Simulation summary

We ran HSE06 on Bi2SO6 (C2/c) and found that its lattice constant a is 14.16 Å, its lattice constant b is 4.287 Å, its lattice constant c is 8.214 Å, its density is 7.588 g/cm³, its mean distance to the nearest neighbour is 1.789 Å and its β of the conventional cell is 106.5 °.

We ran r²SCAN on MoTa2N3 (#187) and found that its lattice constant a is 2.923 Å and its lattice constant c is 8.564 Å.

When an Al dopant on a B site (site 1 of 3) in Mo2VNbB4 (#38) (1 in 12) is calculated with r²SCAN, the lattice constant a is 6.248 Å, the lattice constant b is 3.195 Å, the lattice constant c is 8.546 Å, the mean distance from the doped site to its 2 nearest neighbours is 2.108 Å and the change in volume per atom is 3.936 %.

When YGa3 (Pm-3m) is calculated with r²SCAN, the lattice constant a is 4.245 Å.